Simulation summary

Formula, Symmetry, System, Functional, Remark, Result, experiment
CsCdI2Br, C2, -, DFT (PBEsol), -, electron effective mass 0.40 m_e, -
ordered PbS₀.₅Se₀.₅, "P4/mmm, tetragonal", -, DFT (PBEsol), -, atomic volume 27.1 A^3/atom, -
Ti₄VC₅, "R-3m, rhombohedral", -, PET-OMAD-S (machine-learned potential), -, C44 180.1 GPa, -
ordered Zr₀.₂₅Ti₀.₇₅N, "Cmmm, orthorhombic", "+1.6% biaxial strain in (001), no Poisson relaxation", DFT (r2SCAN), -, density of states within about 0.2 eV of the Fermi energy 0.432 states/eV per atom; strain energy 10.38 meV atom⁻¹; average in-plane stress (tensile positive) 10.11 GPa, -
MgSnO₂, "Pm, monoclinic", -, PBE+D3(BJ), -, formation energy from the elements -1.88 eV atom⁻¹, -
ordered MoS₁.₅Te₀.₅, "P3m1, trigonal", -1% uniaxial strain parallel to [11-20], rVV10, -, unit cell dimension a 3.304 Å; c 12.88 Å; crystal density 5.703 g/cc; mean NN distance 2.492 Å; d_min(Mo–first shell) 2.431 Å; largest Mo–ligand distance in the first coordination shell 2.745 Å, -
Cr₂MnSb₃, "P-3m1, trigonal", "biaxial ε∥ = +1%, (0001) plane", LDA (VWN), -, net magnetic moment μ 1.30 μ_B/atom, -
WMo₂, "P-3m1, trigonal", +1.5% uniaxial strain parallel to [0001], EAM (force field), without LO-TO splitting, highest optical phonon frequency at Γ 255 cm⁻¹, -
InGa₃Al₂N₆, "Cm, monoclinic", -, DFT (PBE), -, formation energy from the elements -0.62 eV atom⁻¹, -
Ge₂Ga₂Se₅, "P-3m1, trigonal", -, rev-vdW-DF2, -, crystal density 5.638 g/cc; mean NN distance 2.655 Å; unit cell dimension a 3.839 Å; c 15.69 Å; mean distance between the Se site and its first-shell neighbors 2.729 Å, -
SiC, "I-4m2, tetragonal", "biaxial ε∥ = -1%, (001) plane", DFT (PBEsol), -, unit cell dimension a 2.930 Å; c 24.27 Å; crystal density 3.196 g/cc; mean NN distance 1.806 Å; d_min(C–first shell) 1.700 Å; largest C–ligand distance in the first coordination shell 1.868 Å, "unstrained SiC (alpha, wurtzite, P63mc): density 3.21 g/cm³ (300 K)"
corundum-type In2O3, R-3c, -, SevenNet-0 (machine-learned potential), -, energy relative to the Pnma phase -179.9 meV atom⁻¹, -
ordered Mg₀.₅Hg₀.₅Se₀.₅Te₀.₅, "P3m1, trigonal", -, DFT (r2SCAN), -, lowest Γ-point phonon frequency excluding acoustic modes (imaginary reported as negative) 26.36 cm⁻¹, -
TiO₂-II, "Pbcn, orthorhombic", -, DFT (PBEsol), without LO-TO splitting, highest optical phonon frequency at Γ 804 cm⁻¹, "TiO2 (rutile, P42/mnm): highest zone-centre phonon 826 cm⁻¹ (single crystal, B2g mode)"
ordered MoS₁.₅Se₀.₅, "P-3m1, trigonal", "+3% biaxial strain in (0001), no Poisson relaxation", HSE06@PBE, -, computed smallest valence-to-conduction band gap at the same k-point 1.853 eV, -
B2 CoAl, Pm-3m, "+4.5% uniaxial strain along [111], other dimensions held", DFT (PBEsol), -, lowest Γ-point phonon frequency excluding acoustic modes (imaginary reported as negative) 276.1 cm⁻¹, -